| formula | symmetry | system | functional | result |
|---|---|---|---|---|
| monoclinic Sc6 Se5 Te1 | C2/m | - | the RPA on formation and cohesion (on r2SCAN's orbitals) | formation energy in the random phase approximation -1.65 eV/atom; cohesive energy in the random-phase approximation 4.80 eV/atom |
| Mn11Sb8 | Pmn21 | (001) surface | r2SCAN | γ_surf 0.57 J m-2 |
| (001)-oriented monoclinic S2 Sc3 Se2 surface | C2/m | - | r2SCAN | adsorption energy of the undissociated H₂ molecule with the r²SCAN meta-GGA -0.19 eV |
| La4Ti3O12 | R-3 | - | r2SCAN+U | formation enthalpy -3.68 eV/atom |
| Al17O21N3 | P1 | Cr on Al's site | r2SCAN, against HSE06's band edges | donor ionization energy 4.33 eV; energy of the defect's acceptor level (E_VBM = 0) 5.26 eV; deepest defect level measured from the nearest band edge 1.54 eV; defect luminescence band maximum 3.33 eV; classical capture barrier 2.76 eV |
| triclinic Ge1 Si7 Ti8 | P1̄ | compare: mixture | PBEsol against the same mixture relaxed again | formation energy with respect to competing phases (PBEsol) 5 meV per atom |
| Cu2ZrSe3 | C2/m | - | HSE06 | calculated bandgap energy 1.00 eV |
| orthorhombic Cr1 H1 O4 Ti1 | Pmc2₁ | - | r2SCAN+U | modulus of rigidity (G) 57 GPa; elastic modulus (E) 150 GPa |
| tetragonal strontium cobalt silicide SrCoSi | P4/nmm | - | r2SCAN | formation enthalpy -0.42 eV/atom |
| orthorhombic titanium boride Ti₃B₄ | Immm | dilute Re solute | r2SCAN | enthalpy of solution of Re substituting for Ti -0.46 eV; solution energy of Re on the Ti site at saturation 0.45 eV; relaxation volume of Re on the Ti site -3.8 Å^3 |
| Ta24W7Pt | Fm-3m | - | r2SCAN | cell volume per atom 17.3 Å^3/atom |
| (103)-oriented tetragonal lanthanum copper antimonide LaCuSb₂ surface | P4/nmm | - | r2SCAN | workfunction 3.93 eV |